PBEsol gives BaSr$_{2}$Sc$_{2}$O$_{6}$ (I4/mmm, no. 139) a formation energy of -3.15 eV per atom. r2SCAN predicts that Ca$_{2}$MgSbBi (Cmc2$_{1}$, no. 36) has an elastic Debye temperature of 229.8 K. r2SCAN predicts that Au$_{2}$CdSiS$_{4}$ (Pmn2$_{1}$, no. 31) has a formation energy of -0.44 eV per atom. HSE06 gives Sr3TeS6 (C2/m) a calculated smallest direct gap of 0.900 eV. LDA gives C18H12ClN3O3 (P-1) (at 8 GPa) a calculated smallest direct gap of 1.897 eV. r2SCAN gives CsVAs2O7 (C2) (+1.5% biaxial strain in the (010) plane) a longest distance from V to its first shell of neighbours of 2.138 Å and a strain normal to the (010) plane of -1.061 %. MACE-MPA-0 (machine-learned potential) predicts that Ru$_{6}$CoSi$_{7}$ (P4/mmm, no. 123) (remark: without LO-TO splitting) has a highest zone-center phonon of 413 cm⁻¹. HSE12s+SOC predicts that WOs3 (Pmmn) has a calculated band gap of 0.00 eV. vdW-DF-cx gives Ca$_{2}$ScMoO$_{6}$ (C2/m, no. 12) a density of states within about 0.2 eV of the Fermi level of 0.398 states/eV per atom. PBEsol predicts that ordered AlP$_{0.5}$As$_{0.5}$ (P3m1, no. 156) (remark: without LO-TO splitting) has a highest zone-center phonon of 435 cm⁻¹. MACE-MPA-0 (machine-learned potential) gives V$_{2}$NiRh (Cmcm, no. 63) (+1% uniaxial strain along [100]) an energy relative to the unstrained cell of 0.154 meV/atom and a uniaxial stress, positive in tension of 0.361 GPa. HSE03 predicts that Ba$_{2}$Pd$_{2}$TeSeO$_{12}$ (C2, no. 5) (on the lattice of Ca2Pd2TeSeO12) has a calculated smallest direct gap of 3.173 eV and a hole mass (harmonic mean over directions) of 1.816 m_e.